DFT results

ordered Sn0.25Ge0.125Si0.625 (space group Cm) by DFT-PBE (remark: doubtful) => Voigt–Reuss–Hill shear modulus 39.73 GPa, VRH-averaged elastic modulus E 98.70 GPa, ν_VRH 0.242, estimated Vickers hardness (empirical correlation) 6.000 GPa, longitudinal acoustic velocity (polycrystalline average) 5.524 km/s, aggregate shear-wave velocity VS 3.222 km/s
InN4ScY2 (space group Cm), -2.25% [100] uniaxial strain by DFT-PBE => volume per atom 13 Å3/atom
Br6CdSn (space group R3) by PET-OMAD-S+D3(BJ) (machine-learned potential) => C44 7.42 GPa, ν_VRH 0.273
Cd2MgS4Zn (space group P3m1), uniaxial [11-20] strain of -3.6%, laterally clamped by DFT-PBEsol => min. optical phonon freq. at Γ (imag. as negative) 32.35 cm-1, relative permittivity εr (electronic contribution, averaged over directions) 5.602, directionally averaged long-wavelength refractive index 2.367